Simulation summary

Formula  Symmetry  Method  Remark  Heat of formation [eV per atom]
Sr2CaWO6  C2/m  r2SCAN meta-GGA  -  -3.05
KMgRhH₆  F4̄3m  r2SCAN+SOC  -  -0.28
Cd4S3Se  I4/mmm  PET-MAD-S 1.6 (machine-learned potential)  -  -0.72
Ag₄SiGeO₆  Cm  SCAN+rVV10  doubtful: it includes the strain energy of another functional's geometry  -1.21
CaPbTe₂  R3̄m  rSCAN  doubtful: it includes the strain energy of another functional's geometry  -1.18
TiNbIn₂  P4/mmm  r2SCAN meta-GGA  -  -0.17
Fe₃PdP  Pm3̄m  HSE06 hybrid DFT  doubtful: it includes the strain energy of another functional's geometry  0.14
Cs₂PtCl₂Br₂  Pmm2  r2SCAN meta-GGA  -  -1.54
Hf2RuZn  Fm-3m  SevenNet-l3i5 (machine-learned potential)  -  -0.41
Nb4CN3  Amm2  AM05  -  -1.19
B₂Si₃GeP₂  C2  MS-PBEl  -  -0.14
Y₃Cu₂Al  P4/mmm  DFT (PBEsol)  -  -0.29